Cl3KMg (space group Pnma, orthorhombic) / G0W0 from r2SCAN / theoretical direct–fundamental quasiparticle gap difference (G₀W₀, electron–hole interaction neglected): 0.00 eV